## MoReB in Fmmm, no. 69, (001) slab
r²SCAN results
surface energy per unit area: 3.2 J m-2